{"formula": "TiPtGe2 (010)", "sg": "Pmc21, #26", "case": "19.3 Å thick film", "xc": "rev-vdW-DF2", "work function [eV]": 5.03}